Q: What does DFT (PBEsol) give for a free-standing 2D crystal of ordered In₀.₅Ga₀.₅Te (remark: doubtful)?
A: The IP is 5.38 eV.

Q: What does PBE+D3(BJ) give for ordered Se₁.₅S₅.₅As (space group P-1) ([001] axis strained by +1.6%, remaining dimensions unchanged) (remark: doubtful)?
A: The CBM effective mass is 0.58 m₀.

Task: estimate the DFT (r2SCAN) result for CaZn₃O₄ (space group Amm2) (biaxial ε_∥ = +1%, (010) plane).
Answer: longest O–neighbour distance in the first coordination sphere 2.267 Å and out-of-plane strain ε_⊥ for the (010) orientation -1.120 %

Q: What does DFT (PBEsol) give for chalcopyrite ZnSnSb₂ (+2.4% biaxial (001) strain at constant perpendicular cell length)?
A: The E(ε) − E(0) is 10.75 meV/atom and the ⟨σ_∥⟩ (tension positive) is 2.255 GPa.

Task: estimate the SevenNet-l3i5 (machine-learned potential) result for Ba₄Mg₂P₃Cl₃ (space group C2/m).
Answer: V/N 31.7 Å3/atom

Q: What does DFT (PBEsol) give for Ag3Zn (space group Pm-3m)?
A: The V/N is 16.0 Å3/atom.

Task: estimate the DFT-LDA result for Ta₂O₅ (space group Cmmm) (biaxial ε_∥ = -0.5%, (010) plane).
Answer: hole conductivity effective mass (directional harmonic mean) 2.071 m₀, E(ε) − E(0) 1.314 meV/atom and ⟨σ_∥⟩ (tension positive) -2.781 GPa

Q: What does LAK give for Pt3Ag (space group Pm-3m) (on the lattice of Pt3Sn)?
A: The density of electronic states g(E) within roughly 0.2 eV on either side of the Fermi level is 0.959 states/eV per atom and the Fermi velocity averaged over the Fermi surface is 3.987 10⁵ m/s.